Calculated properties

Compound & System & Functional & ¹⁷O isotropic hyperfine coupling constant [MHz] & A$_{dip}$(¹⁷O) (A∥ = A$_{iso}$ + 2A_dip) [MHz] & ¹⁷O nuclear quadrupole coupling e²Qq/h [MHz] & Asymmetry parameter η & Local spin population from Voronoi analysis [electrons] & PAW-sphere s spin population of the atom [electrons] \\
\hline
wurtzite zinc oxide & vanadium atom occupying a zinc lattice site, charge +1, spin 1, about C3v symmetry, nucleus: O with 1 V at 1.91 Å and 3 Zn at 2.02 to 2.04 Å, 1.91 Å from the atom with the most spin, mean of 3 alike & DFT-HSE06 & 2.90 & 1.94 & -0.35 & 0.56 & 0.028 & -0.001 \\